[spin-polarized r2SCAN+rVV10 on geometries relaxed without spin] a shorted capacitor of polar (Pca21) Hf0.5Zr0.5O2 (001) between Ti-ended TiN(111) electrodes, 8 cation planes thick, ordered alloy, rock-salt TiN strained to fit the film, abrupt single-domain model, polarization counted from cubic fluorite, with 1 O added for each outermost cation at its top interface (remark: not checked against measurements): excess energy of the P↑ state over the P↓ state = -0.15 J m-2
[HSE06 on r2SCAN geometries] underdense amorphous InGaZnO4 of density 4.75 g/cm³, Ga atom (bonded to 4 O at 1.83 to 1.85 Å), defect-free, quenched sample 2 (remark: such values missed their lab check; a learned potential made the glass): ⁷¹Ga QCC (C_Q) = -11.8 MHz
[r2SCAN+rVV10] single Cu adatom supported on a MoSe2 monolayer sheet, unreacted with the surface (remark: this method missed its lab check): Eb = E_slab + E_atom − E_slab+atom = 1.62 eV
[r2SCAN+rVV10 on rescaled PBEsol geometries] Cu (Fm-3m, no. 225), open [11-2] step on the (111) surface, unreconstructed, one layer high (remark: not checked against measurements; fitted to a few narrow terraces): step-step interaction coefficient A (energy per unit length A/w², terrace width w) = 133 meV Å
[RPBE//rev-vdW-DF2] hydrogenation of the surface acac ligand to Hacac* by CH3OH*, leaving CH3O*, on Pt(111), Hacac: acetylacetone (enol), acac: acetylacetonate (remark: not checked against measurements): surface reaction energy ΔE, each adsorbate in its own cell = 0.55 eV
[DFT (PBEsol)] rutile-based superlattice of TiO2 and GeO2 layered parallel to the (001) plane, 1 and 3 cation planes in turn, stress-free, space group Cmmm, the ideal rutile cell's axes a ≤ b (remark: the same calculation in r2SCAN+rVV10 missed its lab check; undoped rutile TiO2 comes out much too soft): polar soft-mode frequency ωSM along a = 114 1/cm, soft-mode frequency along the b axis = 114 1/cm, soft-mode frequency (E ∥ c) = 402 1/cm, Δε_soft/ε_ion along a = 0.31, proportion of the ionic dielectric response along b arising from the soft phonon = 0.31, proportion of the ionic dielectric response along c arising from the soft phonon = 0.13
[rev-vdW-DF2] CH3CH(CH3)NCH(O)CHNCH(CH3)CH3 adsorbed on the Ni (111) facet: d_min(N–Ni), adsorbate N to surface Ni = 1.96 Å, d_min(O–Ni), adsorbate O to surface Ni = 1.90 Å, d_max(C-C) within the adsorbate = 1.53 Å, largest C-N bond length inside the adsorbate = 1.50 Å, length of the C–O bond in the adsorbed state = 1.41 Å
[ωB97X-D3(BJ)] gaseous W(CO)5(N2), name: pentacarbonyl(dinitrogen)tungsten: largest C–W–N bond angle = 180 degrees
[transition-state theory on optB88-vdW//r2SCAN+rVV10] amorphous HfO2 with 6.7×10¹⁴ OH/cm², methoxytrimethylsilane adsorbed, 1.19 nm² cell (remark: not checked against measurements; one patch of a glass that a learned potential made): Ea(molecular desorption, 250 °C) in the Arrhenius rate law = 1.21 eV, log10 of the rate constant for non-dissociative desorption in s⁻¹ at 150 °C = 4.4, log10 of the rate constant for non-dissociative desorption in s⁻¹ at 250 °C = 7.2, log10 of the rate constant for non-dissociative desorption in s⁻¹ at 350 °C = 9.0, log10 of the rate constant for non-dissociative desorption in s⁻¹ at 450 °C = 10.3
[HSE06+rVV10 on r2SCAN+rVV10 geometries] one Co atom on free-standing pristine monolayer WSe2 in the 1H phase, under 6% biaxial tension (remark: the same calculation in r2SCAN+rVV10 missed its lab check; may not be converged): relative energy of the permeation transition state (reference: isolated atom) = -0.96 eV
[B3LYP-D4/C-PCM with 12 explicit outer waters] MoO2(C2O4)(OH)(H2O)⁻ (aq), octahedral, singlet, ligand bound by 2 carboxyl O; ligand, in any protonation state: oxalate: average Mo–O(carboxyl) bond length = 2.108 Å, mean Mo=O distance = 1.716 Å, average Mo–OH bond length = 1.892 Å, mean bond length ⟨Mo–Ow⟩ = 2.363 Å, number of solute–outer water hydrogen bonds with the solute as donor = 3, number of hydrogen bonds accepted from outer-sphere water molecules = 7
[B2GP-PLYP-D3(BJ)//ωB97X-D3(BJ)] the gas-phase dissociative ionization e⁻ + AsH2(tBu) → AsH2 + tBu⁺ + 2 e⁻ (remark: not checked against measurements): thermodynamic threshold energy at 0 K = 9.09 eV
[r2SCAN on r2SCAN+rVV10 geometries] methyl-terminated OSG (SiCOH) with Me/Si ≈ 0.33 (Si30C10O55H30 cell), reaction Si-CH3 + H2O → Si-OH + CH4 of one molecule with one Si-CH3 bond, at one 1.83 Å bond picked as typical, with the attacked Si bonded to 3 O and 1 C, and the leaving C to 3 H and 1 Si at angles of 110°, 111° and 111° to the bond (remark: barely checked against measurements; the glass is a bond-switching model; probably about 0.2 eV too low, to judge by coupled cluster on molecules): barrier height ΔE‡ relative to the infinitely separated molecule and glass = 1.84 eV, activation energy relative to the molecule's lowest-energy state next to the bond = 2.18 eV
[transition-state theory on r2SCAN+rVV10] amorphous SiO2 with 4.1×10¹⁴ OH/cm², MoCl5 adsorbed on a full inhibitor layer of phenylphosphonic acid (bound by PhPO3H2 + OH* → PC6H6O3* + H2O; 3.4 per nm²), less one molecule per cell,, 1.45 nm² cell (remark: not checked against measurements; one patch of a glass that a learned potential made; the slab has a lower form; with estimated vibrations): Ea(molecular desorption, 400 °C) in the Arrhenius rate law = 1.79 eV, log10 of the frequency factor for molecular desorption in s⁻¹ at 400 °C = 17.6, log10 of the rate constant for non-dissociative desorption in s⁻¹ at 250 °C = 0.3, log10 of the rate constant for non-dissociative desorption in s⁻¹ at 400 °C = 4.2, log10 of the rate constant for non-dissociative desorption in s⁻¹ at 550 °C = 6.6
[optB88-vdW//rev-vdW-DF2] CHCHC(a) → CCHC(a) + H(a) on the Rh(211) facet (remark: the same calculation in rev-vdW-DF2 missed its lab check): activation energy from the adsorbed reactant = 1.09 eV
[HSE06 on r2SCAN+rVV10 geometries] P42/nmc-phase HfO2 whose cation sites are 18.8% Er and whose O sites are 4.69% vacant, the vacancies compensating the dopant, stress-free, one quasi-random Hf26Er6O61 cell (remark: the same calculation in r2SCAN+rVV10 missed its lab check; the polar phase is strongly distorted; the tetragonal cell is distorted, and is tetragonal only on average; nearer to cubic than to tetragonal): energy relative to the polar orthorhombic Pca2_1 phase = -47.1 meV per formula unit